formula & system & functional & remark & result \\
\hline
(OH + H)/Si(100)-(2×1) with one pair on every dimer and all pairs oriented alike along the row & band of the Hf-N stretch of N bonded to two C and Hf (mixed with the rock of CH3 bonded to N; 3 modes per cell) at the reacting site after the step O-H* + Hf(NEtMe)4 → O-Hf(NEtMe)3* + HNEtMe, simulation cell of 1.2 nm² & rev-vdW-DF2 & the product may have lower forms & harmonic wavenumber (intensity-weighted mean) 541 cm-1 \\
a-SiO$_2$ (4.1 OH/nm²) & band of the Si-O stretch of O bonded to Hf and Si (mixed with the motion of the slab's own bonds; one mode per cell) at the reacting site before the step O-H* + O-HfCl3* → (O)2HfCl2* + HCl (earlier: HfCl4 binds at O-H and loses Cl as HCl), simulation cell of 1.5 nm² & r2SCAN+rVV10 & such values missed their lab check in r2SCAN+rVV10; one small patch, and a learned potential made the glass & harmonic wavenumber 1080 cm-1; harmonic wavenumber with D in place of H 1082 cm-1 \\